{"compound": "the reaction Ru(EtCp)2* → Ru(EtCp)* + (EtCp)* on Ru(10-15) precovered with 5.9 NH per nm²", "system": "1.69 nm² cell", "method": "harmonic transition-state theory on r²SCAN+rVV10//rev-vdW-DF2", "remark": "the same calculation in rev-vdW-DF2 missed its lab check on clean surfaces' barriers; the layer rearranges into a higher form than its reference, and a lower one may exist; an adsorbate's ring lies on the surface, and has nearly left its metal; an adsorbed state may be short-lived; the barrier may be too high, as the path starts above the reactants' lowest state; the search may have missed a lower arrangement of the layer; may be too fast, as any rise to the separated fragments isn't counted", "log10 of the forward rate constant in s⁻¹ (200 °C)": 6.4, "log10 of the forward rate constant in s⁻¹ (300 °C)": 7.4, "log10 of the forward rate constant in s⁻¹ (400 °C)": 8.2}
{"compound": "aluminium nitride", "system": "Cr dopant on an Al site (Cr_Al), charge -2, spin 5/2, about C3v symmetry, nucleus: Al with 4 N at 1.82 to 1.92 Å, 3.0 Å from the atom with the most spin, mean of 3 alike", "method": "PBEsol on HSE06 geometries", "remark": "the isotropic part lacks core polarization", "isotropic ²⁷Al hyperfine coupling a [MHz]": 2.61, "axial ²⁷Al hyperfine coupling b (A∥ = a + 2b) [MHz]": 0.52}
{"compound": "gas-phase ion-pair formation e⁻ + InCl2(iPr-amd) → InCl2⁻ + iPr-amd⁺ (rearranged) + e⁻", "system": "iPr-amd: N,N'-diisopropylacetamidinato", "method": "PBE0-D3(BJ)//ωB97X-D3(BJ)", "remark": "not checked against measurements", "thermochemical threshold energy at 0 K [eV]": 5.89}
{"compound": "CH2CCHC(CH)O* dissociation into CH2CCHCO* and CH* on the Al/Ru-terminated RuAl(110) surface", "method": "RPBE//rev-vdW-DF2", "activation barrier from the adsorbed reactant [eV]": 0.50}
{"compound": "amorphous InGaZnO_x (In/Ga/Zn molar ratio 2/3/1)", "system": "In atom (bonded to 5 O at 2.08 to 2.16 Å), defect-free, quenched sample 8", "method": "r²SCAN", "remark": "such values missed their lab check, which had only other elements; a learned potential made the glass", "quadrupole coupling C_Q of ¹¹⁵In [MHz]": 293, "field-gradient asymmetry η": 0.51}
{"compound": "gallium(III) phosphide", "system": "P self-interstitial (P_i), net spin 0 μB at charge +1 and 1 μB at charge 0, in a metastable form at charge 0", "method": "HSE06", "remark": "such values missed their lab check", "emission width at 0 K (hole capture at charge 0) [eV]": 0.21}
{"compound": "post-reactive complex in the gas-phase reaction of TiH2Br2 with H2 to give TiH3Br and HBr", "system": "singlet", "method": "ωB97X-D3(BJ)", "entropy at 298 K and 1 bar relative to the separated reactants [J/(mol K)]": -100.5, "total Hirshfeld charge on the first reactant's atoms [e]": 0.01}
{"compound": "an N dangling bond (backed by two Si) near the interface of Si3N4 on GaN(1-100)", "system": "3.4 Å into the amorphous Si3N4 from interface 2, total charge 0, reaction: N• + H2 → N-H + H", "method": "HSE06", "remark": "one path at one site in one model; not checked against measurements", "reaction energy from separated reactants to separated products [eV]": -0.33}
{"compound": "aqueous cleavage of the Si-C bond of SiF3-C≡CH (a cluster model of a low-k film, as made or after a plasma) by water", "system": "3 further explicit waters, in pure water, associative path", "method": "DLPNO-CCSD(T)/CBS//B3LYP-D4 plus ωB97M-V/SMD solvation", "remark": "this method missed its lab check", "Gibbs energy of the reactant complex relative to the separated reactants (25 °C) [kJ/mol]": 24.2, "Gibbs energy of the first intermediate relative to the separated reactants (adduct, 25 °C) [kJ/mol]": 13.1, "Gibbs energy of the second intermediate relative to the separated reactants (adduct, 25 °C) [kJ/mol]": 12.6, "Gibbs energy of the third transition state relative to the separated reactants (Si-C breaks and 2 H transfers, 25 °C) [kJ/mol]": 93.6, "Gibbs energy of the product complex relative to the separated reactants (25 °C) [kJ/mol]": -46.2}
{"compound": "gas-phase dissociative electron attachment e⁻ + Ge(OH)(iPr-amd) → Ge(iPr-amd) + OH⁻", "system": "iPr-amd: N,N'-diisopropylacetamidinato", "method": "r²SCAN-D4//ωB97X-D3(BJ)", "remark": "not checked against measurements", "thermochemical threshold energy at 0 K [eV]": 2.37}
{"compound": "a-C:H (36% H) containing one added Sn atom", "system": "charge +2, Fermi level at mid-gap, mean over cells' lowest sites", "method": "r²SCAN+rVV10 on r²SCAN geometries", "remark": "not checked against measurements; the glass is a bond-switching model; charge or spin leaves the guest in some cells", "solution energy (against bulk Sn) [eV]": 4.94, "solution energy (against a free Sn atom) [eV]": 1.56}
{"compound": "TiN(111)–monoclinic HfO2(001)–TiN(111) sandwich structure", "system": "added N atom (bonded to 3 Ti at 2.11 to 2.34 Å and 2 Hf at 2.14 to 2.17 Å; 1.4 Å outside the electrode's outer plane) at interstitial N (1.4 Å outside the electrode's outer plane) in a stack", "method": "PBEsol ΔSCF on r²SCAN geometries", "remark": "atoms' shifts narrowly missed their lab check; one small model of the interface", "core-level N 1s binding energy (from the Fermi level, calibrated to one measured line) [eV]": 397.53, "core-level N 1s binding-energy shift (relative to the mean line inside the electrode without the defect) [eV]": 0.19, "initial-state part of the N 1s shift (relative to the mean line inside the electrode without the defect) [eV]": 0.08, "final-state (screening) part of the N 1s shift (relative to the mean line inside the electrode without the defect) [eV]": 0.11}